First-principles data

According to PBEsol, tetragonal MnRu<sub>2</sub>In<sub>3</sub> (P4/mmm) has a mean atomic volume of 16.3 Å³ per atom.

According to PET-OMat-S (machine-learned potential), Ru5Co3 (Im-3m) has a mean atomic volume of 13.1 Å³ per atom.

According to HSE12s, CaCu2Al (R-3m) has a mean atomic volume of 19.9 Å³ per atom.

According to r2SCAN, tetragonal ordered CaMg<sub>0.5</sub>Hg<sub>0.5</sub>As<sub>2</sub> (I-4m2) has a mean atomic volume of 22.7 Å³ per atom.